- lithium aluminum diselenide (LiAlSe2) (#115): r2SCAN (remark: doubtful) harmonic average of the effective mass of holes over crystal directions 1.023 m₀
- caesium aluminium hydride (CsAlH4) (#216): HSE06 (remark: doubtful) harmonic average of the effective mass of holes over crystal directions 1.676 m₀
- Cd2HgMgTe4 (#25): MS-B86bl harmonic average of the effective mass of holes over crystal directions 0.180 m₀
- Ba2YK5S6 (#12): PBEsol harmonic average of the effective mass of holes over crystal directions 2.083 m₀, Hill-averaged shear modulus G_H 6.88 GPa, E_VRH 18.30 GPa, ν_VRH 0.329, v_L (polycrystal) 3.188 km/s
- strontium zincate (SrZnO2) (#152): vdW-DF3-opt2 harmonic average of the effective mass of holes over crystal directions 2.835 m₀
- MgZnCdSe2Te (Cm): HISS harmonic average of the effective mass of holes over crystal directions 0.438 m₀, energy of mixing ΔE_mix (reference states: MgZn2Se2Te and MgCd2Se2Te, both in space group P3m1) 0.980 meV atom⁻¹
- ZnSnPAs (#24): PBEsol harmonic average of the effective mass of holes over crystal directions 0.071 m₀, Hill-averaged shear modulus G_H 36.36 GPa, E_VRH 92.33 GPa, ν_VRH 0.270, v_L (polycrystal) 4.754 km/s
- BaMgC2O6 (R-3): r2SCAN (remark: doubtful) harmonic average of the effective mass of holes over crystal directions 2.784 m₀
- ZnCd3Al4As4O4 (#1): PBEsol harmonic average of the effective mass of holes over crystal directions 0.586 m₀, Hill-averaged shear modulus G_H 23.26 GPa, E_VRH 63.38 GPa, highest Γ-point phonon frequency of the simulation cell 662.5 1/cm, energy of mixing ΔE_mix (reference states: ZnAlAsO and CdAlAsO, both in space group Pca21) -1.533 meV atom⁻¹, ν_VRH 0.362
- SrSiN2 (I-42d): r2SCAN harmonic average of the effective mass of holes over crystal directions 1.252 m₀, Hill-averaged shear modulus G_H 77.09 GPa, E_VRH 196.7 GPa, elastic modulus C11 317.7 GPa, elastic modulus C12 71.62 GPa
- Cd5Hg3S8 (#156): r2SCAN harmonic average of the effective mass of holes over crystal directions 0.307 m₀
- TiAsPO6F2 (#156): rVV10 (remark: doubtful) harmonic average of the effective mass of holes over crystal directions 2.043 m₀
- CaSrBiAsO6 (#146): PBEsol harmonic average of the effective mass of holes over crystal directions 1.573 m₀, Hill-averaged shear modulus G_H 54.05 GPa, E_VRH 142.8 GPa, elastic modulus C11 236.8 GPa, elastic modulus C12 107.4 GPa
- strontium carbonate (SrCO3) (#160): r2SCAN+D3(BJ)-ATM harmonic average of the effective mass of holes over crystal directions 1.852 m₀
- CsK2Cu3As2 (R-3m): r2SCAN harmonic average of the effective mass of holes over crystal directions 0.742 m₀, highest Γ-point phonon frequency of the simulation cell 289.0 1/cm, energy of mixing ΔE_mix (reference states: K3Cu3As2 and Cs3Cu3As2, both in space group R-3m) -19.04 meV atom⁻¹
- CuGa3P2Se2 (#115): HLE17 harmonic average of the effective mass of holes over crystal directions 0.383 m₀
- MgB2Se4 (#87): PBEsol harmonic average of the effective mass of holes over crystal directions 0.494 m₀, Hill-averaged shear modulus G_H 22.16 GPa, E_VRH 54.82 GPa, elastic modulus C11 54.42 GPa, elastic modulus C12 20.28 GPa, elastic modulus C13 9.84 GPa
- GaBi3Se3Te3 (#6): MS-B86bl (remark: doubtful: the gap is so narrow that the bands may be inverted) harmonic average of the effective mass of holes over crystal directions 0.278 m₀
- TlIn3H4Te4 (#1): rVV10 harmonic average of the effective mass of holes over crystal directions 2.293 m₀, Hill-averaged shear modulus G_H 7.31 GPa, E_VRH 18.20 GPa, ν_VRH 0.244
- calcium orthosilicate (Ca2SiO4) (#55): mBJ harmonic average of the effective mass of holes over crystal directions 2.463 m₀
- LiAuAl2S4 (#82): PBEsol harmonic average of the effective mass of holes over crystal directions 1.524 m₀, Hill-averaged shear modulus G_H 19.95 GPa, E_VRH 54.16 GPa, elastic modulus C11 81.90 GPa, elastic modulus C12 52.87 GPa
- Na2Li4PSb (#25): optPBE-vdW harmonic average of the effective mass of holes over crystal directions 0.389 m₀, Hill-averaged shear modulus G_H 15.56 GPa, E_VRH 38.19 GPa, ν_VRH 0.227, v_L (polycrystal) 4.413 km/s
- BaFeSeO6 (#149): r2SCAN+rVV10 (remark: doubtful) harmonic average of the effective mass of holes over crystal directions 3.031 m₀
- LaSc2Ga2N5 (#166): PBEsol harmonic average of the effective mass of holes over crystal directions 0.699 m₀, Hill-averaged shear modulus G_H 57.99 GPa, E_VRH 157.6 GPa, elastic modulus C11 300.2 GPa, elastic modulus C12 138.9 GPa
- Zr2Pt2SnSi (R3m): HLE17 harmonic average of the effective mass of holes over crystal directions 0.528 m₀
- YSc3O8 (Cm): LDA (remark: doubtful) harmonic average of the effective mass of holes over crystal directions 2.631 m₀
- K2SnGeTe4 (#42): EV93 (remark: doubtful) harmonic average of the effective mass of holes over crystal directions 1.104 m₀
- In4BrCl3 (#8): HSE06 harmonic average of the effective mass of holes over crystal directions 0.448 m₀, highest Γ-point phonon frequency of the simulation cell 132.7 1/cm, energy of mixing ΔE_mix (reference states: InCl and InBr, both in space group Cmcm) 3.448 meV atom⁻¹
- HfNb3S6 (#148): mTASK harmonic average of the effective mass of holes over crystal directions 6.329 m₀
- Mg2Cd3S4Te (#160): LDA (remark: doubtful: the gap is so narrow that the bands may be inverted) harmonic average of the effective mass of holes over crystal directions 0.373 m₀
- Ag4Zr2Se3S3 (#8): PBEsol harmonic average of the effective mass of holes over crystal directions 0.528 m₀
- Au4Se4Br3F (P1): HLE16 harmonic average of the effective mass of holes over crystal directions 2.295 m₀